Ga1 N1, Fe_Ga-Zn_Ga pair, charge 0, spin 2, about C1 symmetry, nucleus: Ga with 4 N at 1.94 to 1.98 Å, 3.2 Å from the atom with the most spin by DD-PBE0 on HSE06 geometries (remark: the isotropic part lacks core polarization) -> ⁶⁹Ga isotropic hyperfine coupling 12.9 MHz, ⁶⁹Ga anisotropic hyperfine parameter b (A∥ = a + 2b) 1.50 MHz